DFT results

According to r2SCAN, Hf substituting for Zr in Zr2PdNi3In2 (space group P-4m2) (1 in 8) has a substitution energy of 0.06 eV.
At the r2SCAN level, Al-site Hg (Hg_Al) in AlCa2Ni3Si4 (space group P-4m2, No. 115) (1 out of 4) shows a substitution energy of 1.25 eV.
According to r2SCAN, Ru substituting for Al (4-fold site) in Ca2Al2O5 (space group Ima2) (1 in 8) has a substitution energy of 7.58 eV.
According to r2SCAN, Hg-site Sb (Sb_Hg) in AgAlHg2S4 (space group I-42m, No. 121) (1 out of 8) has a substitution energy of 1.87 eV.